Simulation summary

MoWB in Cmcm, no. 63 | TM | volume: 12.2 Å³/atom
MgZr2Rh in P4mm, at 6 GPa | PBEsol | density of states within about 0.2 eV of the Fermi level: 0.465 states/eV per atom | mean Fermi velocity: 4.200 10⁵ m/s
In2Ga2As3Sb in P3m1, no. 156, P = 0.5 GPa | r²SCAN+D3(BJ)-ATM | volume: 26.6 Å³/atom
Ga2Se2Te in R-3m | sX-LDA | calculated band gap: 0.00 eV
Zr2Ru in P-3m1, no. 164 | PBEsol | bulk modulus: 152 GPa
Rb2CdCl2Br2 in I4/mmm, no. 139 | r2SCAN (remark: without LO-TO splitting) | top optical phonon: 241 cm-1
KAlO2 in C2, no. 5 | PBEsol (remark: without LO-TO splitting) | top optical phonon: 821 cm-1
PbMnF6 in R-3m | PBEsol | bulk modulus: 66 GPa
NaLiIn2Te4 in I-4, no. 82, [001]–[100] shear strain: +4.5% | r2SCAN | mean distance to the nearest neighbour: 2.833 Å | shortest distance from In to its first shell of neighbours: 2.794 Å | longest distance from In to its first shell of neighbours: 2.825 Å
B5N4P in I-4, no. 82, uniaxial strain ε = +0.8% along [001] | PBEsol | energy relative to the unstrained cell: 0.730 meV/atom | uniaxial stress, positive in tension: 4.507 GPa
Cu2CoCrO4 in C2/m, no. 12, (001) in-plane biaxial strain of -2.4% | PBEsol (remark: doubtful) | energy relative to the unstrained cell: 9.224 meV/atom
Al4N3Sb in Pmm2, no. 25 | r2SCAN | volume: 13.4 Å³/atom